First-principles data

With DFT-r2SCAN, we obtain for a (100) film of TiGeO4 (about 9 Å thick (on the ordered crystal's own axes), with Hf for the outermost Ti) a conduction band minimum below the vacuum level of 3.62 eV. Calculations on rock-salt PbPo(110) surface (thickness t = 9.3 Å) with DFT-r2SCAN yield a conduction band minimum below the vacuum level of 3.89 eV. With SG4, we obtain for InAl$_{2}$N$_{3}$(010) surface (Cc, monoclinic) (thickness t = 4.9 Å) a conduction band minimum below the vacuum level of 3.86 eV. With DFT-r2SCAN, we obtain for ordered Mg$_{0.2}$Cd$_{0.8}$S(11-20) surface (R3m, rhombohedral) (thickness t = 6.2 Å) a conduction band minimum below the vacuum level of 3.76 eV.